We ran r2SCAN on barium dititanate (space group C2/m) (biaxially strained by -1.5% in the (001) plane) and found that its calculated smallest direct gap is 2.794 eV.
When In2GaAs3 (space group P3m1) is calculated with r2SCAN, the elastic constant C44 is 29.06 GPa, the Poisson's ratio (Hill average) is 0.273, the Vickers hardness (empirical estimate) is 4.933 GPa, the longitudinal speed of sound in a polycrystal is 4.378 km/s, the transverse speed of sound in a polycrystal is 2.448 km/s and the elastic Debye temperature is 271.8 K.